First-principles data

When CaAlSi (No. 194) is calculated with r2SCAN meta-GGA, the density is 2.36 g/cm³, the energy above competing phases is 18 meV/atom, the cohesive energy is 3.87 eV/atom and the states at Fermi level is 0.34 per eV per atom.

We ran r2SCAN meta-GGA on TlCdVO4 (P63) and found that its volume is 18.7 Å³/atom.

When RbRuOF4 (C2/m) is calculated with r²SCAN+rVV10, the bulk modulus is 46 GPa.

We ran r²SCAN+rVV10 on Tl2HgSe4 (Cmc21) and found that its bulk modulus is 31 GPa.

When B2 ZrPd (Pm-3m) is calculated with GGA-PBE, the volume is 18.8 Å³/atom.

We ran r²SCAN+D4 on AsOBr (No. 5) and found that its magnetic moment is 0.00 μB/atom.

We ran r2SCAN meta-GGA on Y₂Mg₃Rh₈Bi₃ (No. 123) and found that its magnetic moment is 0.00 μB/atom.

When Ti3SnH (Pm-3m) is calculated with r2SCAN meta-GGA, the volume is 14.5 Å³/atom.

When Cs₂AgF₆ (No. 63) is calculated with r2SCAN meta-GGA, the formation energy is -2.02 eV/atom.

We ran r²SCAN+U on NiAs₂O₆ (No. 162) and found that its density is 5.76 g/cm³ and its energy above competing phases is -60 meV/atom.

We ran r2SCAN meta-GGA on antiperovskite Sr3SbN (Pm-3m) and found that its volume is 27.9 Å³/atom.

When BaCrF4 (Fddd) is calculated with r²SCAN+U, the formation energy is -3.42 eV/atom.